Simulation summary

a-SiO₂ surface at a coverage of 4.1 OH/nm², band of the symmetric C-H stretch of CH3 bonded to C (one mode per cell) at the reacting site before the step O-H* + O-Ru(EtCp)* → (O)2Ru* + EtCpH (earlier: Ru(EtCp)(dmpd) binds at O-H and loses dmpd as Hdmpd; dmpd = 2,4-dimethylpentadienyl), cell area 1.5 nm² by rev-vdW-DF2 (remark: one small patch, and a learned potential made the glass) -> mean bond distance of the stretching bonds 1.103 Å
m-HfO₂(001), aminated, with bridging NH₂ and bridging OH densities of 3.8 and 3.8 per nm² respectively, band of the Mo-Cl stretch of Cl bonded to Mo (mixed with the skeletal bend at Hf bonded to N and six O; one mode per cell) at the reacting site after the step N-H* + MoO2Cl2 → N-MoO2Cl* + HCl, cell area 1.1 nm² by rev-vdW-DF2 (remark: the product may have lower forms) -> mean bond distance of the stretching bonds 2.359 Å